Simulation summary

[HSE] MgCdSn2P4 (I-4, #82), carriers: holes: hole mass in HSE06, in the lightest direction = 0.53 mₑ, hole mass in HSE06, in the heaviest direction = 0.61 mₑ, assured density-of-states mass of the holes in HSE06 = 0.68 mₑ, complexity factor of the holes in HSE06 = 1.3, assured complexity factor of the holes in HSE06 = 1.3, least vertical distance from the holes' band to the next, near its edge, in HSE06 = 0.01 eV
[HSE] MgGa2SiN4 (Pmn2_1, #31), carriers: holes: hole mass in HSE06, in the lightest direction = 0.88 mₑ, hole mass in HSE06, in the heaviest direction = 1.70 mₑ, assured density-of-states mass of the holes in HSE06 = 1.08 mₑ, complexity factor of the holes in HSE06 = 1.0, assured complexity factor of the holes in HSE06 = 1.0, least vertical distance from the holes' band to the next, near its edge, in HSE06 = 0.04 eV